Formula	Space group	Theory	Remark	Energy of mixing from PbSe and GeSe in the I4/mmm structure [meV/atom]
PbGeSe2	No. 141	rev-vdW-DF2	doubtful: the cell and its end members may not have kept one structure	46.48